Formula	Case	Theory	Remark	Result
C dangling bond (backed by three Si) with added NH2 near the interface of SiO2 on the polar faces of 4H-SiC	4H-SiC(000-1) C-face/SiO2, interface no. 2, 0.9 Å on the semiconductor side	HISS	one site in one model; the site was built around H, so may be tight; a lower structure may be missing; not checked against measurements	NH2 binding energy (positive = bound) vs. the free radical, charge state +1 before and after 3.70 eV; NH2 binding energy (positive = bound) vs. the free radical, charge state 0 before and after 2.81 eV; binding energy (positive if bound) relative to a free NH2 radical (Fermi level at the VBM of 4H-SiC) 3.61 eV; binding energy (positive if bound) relative to a free NH2 radical (Fermi level at mid-gap of 4H-SiC) 2.81 eV; binding energy (positive if bound) relative to a free NH2 radical (Fermi level at the CBM of 4H-SiC) 1.41 eV
Si dangling bond (backed by two Si and one O) with added NH2 near the interface of HfO2/SiO2 on Si(001)	0.6 Å inside the Si from interface 1, where its top (001) surface meets SiO2	HSE	one site in one model; the site was built around H, so may be tight; a lower structure may be missing; not checked against measurements	NH2 binding energy (positive = bound) vs. the free radical, charge state 0 before and after 3.90 eV; binding energy (positive if bound) relative to a free NH2 radical (Fermi level at the VBM of Si) 3.50 eV; binding energy (positive if bound) relative to a free NH2 radical (Fermi level at mid-gap of Si) 3.90 eV; binding energy (positive if bound) relative to a free NH2 radical (Fermi level at the CBM of Si) 3.90 eV